Cu2BeSiTe4 (I-42m) | HSEsol | εs: 10.1
chalcopyrite CuGaTe2 (#122) | r²SCANh | εs: 11.8
LiFeGe2O6 (#15) | r²SCAN+U, with HSE06's ε∞ | εs: 10.5
orthorhombic LaScO3 (#62) | r²SCANh | εs: 28.2 [measured: static permittivity 30 (298 K)]